Calculated properties

Crystal & System & Theory & Remark & Kinetic energy of the reflected Ar [eV] & Share of its energy that the reflected Ar keeps [%] & Exit angle of the reflected Ar (from the normal) [degrees] & Scattering angle of the reflected Ar (from its incident direction) [degrees] \\
\hline
freestanding monolayer h-BN & one impact of a neutral 25 eV Ar atom, incident along the normal, on a line that passes 0.71 Å from B at the top and 0.73 Å from N at the top, slab at 0 K & r2SCAN molecular dynamics & not checked against measurements; one trajectory, not a mean & 1.08 & 4.3 & 20 & 160 \\